4H-SiC, rhodium at the silicon position, 4H polytype, charge -1, spin 1, on the hexagonal site of Si, about Cs symmetry
functional: HSE06 hybrid DFT
remark: the ground state is unsure
total carbon spin population: 0.75 electrons
total rhodium spin population: 0.92 electrons
total silicon spin population: 0.32 electrons

diamond (C), sulfur on a lattice site next to sulfur on a lattice site, charge -1, spin 1/2, about Cs symmetry
functional: DD-PBE0 on HSE06 geometries
total carbon spin population: 0.70 electrons
total sulfur spin population: 0.30 electrons

monoclinic HfO$_2$ [P2$_1$/c], carbon at the oxygen position next to silicon at the hafnium position, charge -1, spin 1/2, on the O site with 4 Hf at a mean 2.20 Å, about C1 symmetry
functional: PBEsol on HSE06 geometries
remark: this charge is never the stable one
total carbon spin population: 0.66 electrons
total hafnium spin population: 0.11 electrons
total oxygen spin population: 0.23 electrons
total silicon spin population: 0.00 electrons